{"formula": "clean amorphous HfO₂", "case": "surface Hf atom (bonded to 5 O, and to S of the adsorbate; 1.7 Å below the adsorbate-free surface's top heavy atom) beside reacted EtSH (split into C2H5S (on Hf) and H (on O)), 0.84 nm⁻² coverage", "xc": "HSE06 ΔSCF on r²SCAN+rVV10 geometries", "remark": "its lab check passed, but had no case like this; one small patch, and a learned potential made the glass; other products may be lower; less sure for a transition metal in a compound", "Hf 4f7/2 relative binding energy (substrate line set to zero) [eV]": -0.20}